First-principles data

Calculations on In2AlSb2As (space group P3m1) (+2.4% biaxial strain in the (0001) plane, other dimensions held) with PBEsol yield an avg. NN distance r_NN of 2.671 Å, a shortest Sb–neighbor distance in the first coordination shell of 2.739 Å and a longest center-to-vertex distance in the Sb coordination polyhedron of 2.837 Å.
With PBEsol, we obtain for tetragonal germania (remark: doubtful) an avg. NN distance r_NN of 1.890 Å and a mean Ge-site bond distance (CN = 6) of 1.900 Å.